Ga4Se3S (Pmc21), sheet, 2 layers by r2SCAN+D3(BJ) -> cleaving energy 0.27 J m⁻²